{"compound": "bare non-crystalline InGaZnO₄", "system": "surface Zn atom (bonded to 3 O, and to C and Zn of the adsorbate; 1.4 Å below the adsorbate-free surface's top heavy atom) beside intact adsorbed ZnEt2, coverage 0.86 per nm²", "method": "PBEsol ΔSCF on r2SCAN+rVV10 geometries", "remark": "its lab check passed, but had no case like this; one small patch, and a learned potential made the glass; its calibration, in a metal, may not carry over; at best metastable, as a reacted form is lower", "BE(Zn 2p3/2) relative to E_vac of the surface prior to adsorption (single-line experimental calibration) [eV]": 1027.25}
{"compound": "hydroxyl-covered wurtzite-type ZnO(0001) bearing 5.6 bridge-bonded OH groups per square nanometer", "system": "surface Zn atom (bonded to 3 O, and to Br of the adsorbate; 1.4 Å below the adsorbate-free surface's top heavy atom; one of 2 alike) beside reacted HBr (split into Br (on Zn) and H (on O)), coverage 0.92 per nm²", "method": "HSE06 ΔSCF on r2SCAN+rVV10 geometries", "remark": "its lab check passed, but had no case like this; the slab has an unscreened polarization field; the slab's own field lowers the top's lines by roughly 0.2 eV against the substrate's; its calibration, in a metal, may not carry over; other products may be lower", "BE(Zn 2p3/2) relative to E_vac of the surface prior to adsorption (single-line experimental calibration) [eV]": 1024.62}
{"compound": "pristine MgO (100) facet", "system": "Zn atom (bonded to 2 C, and to O of the surface) of intact adsorbed ZnEt2, coverage 0.71 per nm²", "method": "r2SCAN ΔSCF on r2SCAN+rVV10 geometries", "remark": "its lab check passed, but had no case like this; its calibration, in a metal, may not carry over", "BE(Zn 2p3/2) relative to E_vac of the surface prior to adsorption (single-line experimental calibration) [eV]": 1026.21}